First-principles data

According to HSE06, Ca3F2Sn in Cmcm (at 1.5 GPa) (remark: doubtful) has a direction-averaged hole mass mh (harmonic mean) of 0.562 m0.
According to HSE06, CoGaB2O6 in R-3 (spins alternating (0001) planes) has a calculated band gap of 4.3 eV.
At the r2SCAN level, Ni7SnAl4 in P-3m1 shows a K0 of 167 GPa.
According to LDA, CaCrCl6 in R-3 has a formation enthalpy of -1.7 eV atom⁻¹.
At the PBEsol level, C3Si4Sn5 in Pm shows a mean atomic volume of 20 Å³ per atom.
According to PBEsol, CuFe2Si in Fm-3m has a net magnetization of 0.6 μ_B/atom.
According to v2-sregTM, BaCdOSb2Sr2 in I4mm has a D(E) averaged from about 0.2 eV below to about 0.2 eV above EF of 0.155 states/eV per atom.
At the PET-OMat-S (machine-learned potential) level, ScAgSi2 in P4/nmm shows a mean atomic volume of 17 Å³ per atom.